low-density a-InGaZnO4 (ρ = 4.75 g/cm³), O atom (bonded to 1 Ga and 2 Zn; 3.13 Å from the defect) at interstitial H (charge -1; as H on metal; nearest metals Zn at 1.6 Å, Zn at 1.7 Å, Ga at 3.7 Å, In at 3.8 Å and Zn at 3.9 Å) by DFT-r2SCAN (remark: such values missed their lab check; a learned potential made the glass; usually not the lowest form at this charge; includes a lasting rearrangement of the glass) => electric quadrupole coupling constant C_Q of the O-17 nucleus 5.10 MHz, quadrupole asymmetry parameter η 0.35
amorphous In-Ga-Zn oxide (In:Ga:Zn = 4:2:3), O atom (bonded to 1 In, 1 Ga and 2 Zn; 3.83 Å from the defect) at interstitial H (charge +1; as a hydroxyl; nearest metals Zn at 2.4 Å, In at 2.5 Å, Zn at 2.5 Å, In at 2.6 Å and In at 2.6 Å) by LAK on r²SCAN geometries (remark: such values missed their lab check; a learned potential made the glass; the sign means little, as η is near 1) => electric quadrupole coupling constant C_Q of the O-17 nucleus -2.06 MHz
non-crystalline In–Ga–Zn oxide with [In]:[Ga]:[Zn] = 2:3:1, O atom (bonded to 2 In and 2 Ga at 1.90 to 2.37 Å), sample 2, generated by quenching, no defect introduced by LAK on r²SCAN geometries (remark: such values missed their lab check; a learned potential made the glass) => electric quadrupole coupling constant C_Q of the O-17 nucleus -2.74 MHz
non-crystalline In–Ga–Zn oxide with [In]:[Ga]:[Zn] = 2:1:1, O atom (bonded to 1 Ga and 2 Zn; to 2 Ga and 2 Zn without the defect; 3.05 Å from the defect) at an O vacancy holding one H (charge -1; as H on metal; the missing O was bonded to 2 In and 2 Zn; nearest metals Zn at 1.5 Å, Zn at 2.1 Å, In at 2.5 Å, In at 2.5 Å and In at 2.9 Å) by DFT-r2SCAN (remark: such values missed their lab check; a learned potential made the glass; it may ionize in a larger cell; metals trap two of the electrons, and in HSE06 such forms are almost never as stable as charge +1; includes a lasting rearrangement of the glass) => electric quadrupole coupling constant C_Q of the O-17 nucleus 2.72 MHz, quadrupole asymmetry parameter η 0.56
non-crystalline In–Ga–Zn oxide with [In]:[Ga]:[Zn] = 1:3:2, O atom (bonded to 2 In and 2 Ga; 3.36 Å from the defect) at an O vacancy holding one H (charge -1; as H on metal; the missing O was bonded to 2 In, 1 Ga and 1 Zn; nearest metals In at 2.0 Å, In at 2.2 Å, Ga at 2.2 Å, Zn at 2.3 Å and Ga at 3.5 Å) by HSE06 on r²SCAN geometries (remark: such values missed their lab check; a learned potential made the glass; metals trap two of the electrons, and in HSE06 such forms are almost never as stable as charge +1) => electric quadrupole coupling constant C_Q of the O-17 nucleus 2.85 MHz
non-crystalline In–Ga–Zn oxide with [In]:[Ga]:[Zn] = 1:1:2, O atom (bonded to 1 In, 1 Ga and 1 Zn at 1.83 to 2.10 Å), sample 2, generated by quenching, no defect introduced by DFT-r2SCAN (remark: such values missed their lab check; a learned potential made the glass; the sign means little, as η is near 1) => electric quadrupole coupling constant C_Q of the O-17 nucleus -3.79 MHz, quadrupole asymmetry parameter η 1
non-crystalline In–Ga–Zn oxide with [In]:[Ga]:[Zn] = 1:1:4, O atom (bonded to 1 Ga and 2 Zn at 1.81 to 2.02 Å), sample 2, generated by quenching, no defect introduced by HSE06 on r²SCAN geometries (remark: such values missed their lab check; a learned potential made the glass) => electric quadrupole coupling constant C_Q of the O-17 nucleus -4.47 MHz
amorphous Ga2O3, O atom (neighbours Ga at 1.90 Å (which has 5 O), Ga at 1.97 Å (3 O), Ga at 2.17 Å (5 O); 3.02 Å from the defect) at interstitial H (charge -1; as H on metal; nearest metals Ga at 1.5 Å, Ga at 2.3 Å, Ga at 3.0 Å, Ga at 3.4 Å and Ga at 3.5 Å) by LAK on r²SCAN geometries (remark: such values missed their lab check; a learned potential made the glass; usually not the lowest form at this charge; includes a lasting rearrangement of the glass) => electric quadrupole coupling constant C_Q of the O-17 nucleus 3.71 MHz, quadrupole asymmetry parameter η 0.56
In-Zn-O in the amorphous phase (In:Zn at. ratio 1:3), O atom (bonded to 1 In and 3 Zn; 3.41 Å from the defect) at an O vacancy (charge +2; the missing O was bonded to 4 Zn; nearest metals Zn at 2.4 Å, Zn at 2.5 Å, Zn at 2.6 Å, Zn at 2.6 Å and Zn at 3.3 Å) by HSE06 on r²SCAN geometries (remark: such values missed their lab check; a learned potential made the glass; includes a lasting rearrangement of the glass) => electric quadrupole coupling constant C_Q of the O-17 nucleus 2.92 MHz
In-Zn-O in the amorphous phase (In:Zn at. ratio 1:1), O atom (bonded to 2 In and 2 Zn; 2.94 Å from the defect) at interstitial H (charge -1; as a hydroxyl; nearest metals Zn at 2.4 Å, Zn at 2.4 Å, Zn at 2.5 Å, In at 2.7 Å and In at 3.0 Å) by LAK on r²SCAN geometries (remark: such values missed their lab check; a learned potential made the glass; it may ionize in a larger cell; metals trap two of the electrons, and in HSE06 such forms are almost never as stable as charge +1) => electric quadrupole coupling constant C_Q of the O-17 nucleus 3.29 MHz
non-crystalline In–Ga–Zn oxide with [In]:[Ga]:[Zn] = 3:1:1, O atom (bonded to 3 In and 1 Zn; 3.02 Å from the defect) at an O vacancy holding two H (charge 0; as two H on metals; the missing O was bonded to 2 In and 2 Zn; nearest metals Zn at 1.9 Å, In at 2.2 Å, Zn at 2.5 Å, In at 2.5 Å and Zn at 3.0 Å) by DFT-r2SCAN (remark: such values missed their lab check; a learned potential made the glass) => electric quadrupole coupling constant C_Q of the O-17 nucleus -2.26 MHz, quadrupole asymmetry parameter η 0.77
In-Ga-O in the amorphous phase (In:Ga at. ratio 1:2), O atom (bonded to 2 In and 2 Ga at 1.92 to 2.23 Å), sample 2, generated by quenching, no defect introduced by r²SCAN with semicore states (remark: such values missed their lab check; a learned potential made the glass) => electric quadrupole coupling constant C_Q of the O-17 nucleus 1.45 MHz
non-crystalline In–Ga–Zn oxide with [In]:[Ga]:[Zn] = 10:1:1, O atom (bonded to 3 In; to 4 In without the defect; 3.59 Å from the defect) at an O vacancy (charge 0; the missing O was bonded to 3 In; nearest metals In at 1.3 Å, In at 1.9 Å, In at 2.5 Å, In at 3.6 Å and In at 3.6 Å) by DFT-r2SCAN (remark: such values missed their lab check; a learned potential made the glass; includes a lasting rearrangement of the glass) => electric quadrupole coupling constant C_Q of the O-17 nucleus 4.72 MHz, quadrupole asymmetry parameter η 0.77
non-crystalline In–Ga–Zn oxide with [In]:[Ga]:[Zn] = 1:2:1, O atom (bonded to 2 In and 2 Zn; 2.92 Å from the defect) at an O vacancy (charge +2; the missing O was bonded to 2 Ga and 1 Zn; nearest metals Zn at 2.2 Å, Ga at 2.3 Å, Ga at 2.6 Å, Zn at 3.3 Å and Zn at 3.5 Å) by LAK on r²SCAN geometries (remark: such values missed their lab check; a learned potential made the glass) => electric quadrupole coupling constant C_Q of the O-17 nucleus 1.91 MHz
Ga-Zn-O in the amorphous phase (Ga:Zn at. ratio 1:1), O atom (bonded to 2 Ga and 1 Zn; 3.28 Å from the defect) at an O vacancy holding one H (charge -1; as H on metal; the missing O was bonded to 3 Ga; nearest metals Ga at 1.8 Å, Ga at 1.9 Å, Ga at 2.3 Å, Zn at 3.1 Å and Zn at 3.2 Å) by HSE06 on r²SCAN geometries (remark: such values missed their lab check; a learned potential made the glass; metals trap two of the electrons, and in HSE06 such forms are almost never as stable as charge +1) => electric quadrupole coupling constant C_Q of the O-17 nucleus 4.91 MHz
In-Zn-O in the amorphous phase (In:Zn at. ratio 1:5), O atom (bonded to 1 In and 3 Zn; 2.62 Å from the defect) at an O vacancy (charge 0; the missing O was bonded to 1 In and 3 Zn; nearest metals Zn at 1.6 Å, Zn at 1.7 Å, In at 2.2 Å, Zn at 2.6 Å and Zn at 3.1 Å) by HSE06 on r²SCAN geometries (remark: such values missed their lab check; a learned potential made the glass) => electric quadrupole coupling constant C_Q of the O-17 nucleus -2.71 MHz